Computed values

Compound	Space group	Theory	Remark	Re-site bond length averaged over the 4 nearest neighbours [Å]
ReLi<sub>4</sub>O<sub>4</sub>	I4/m	PBEsol	doubtful	1.917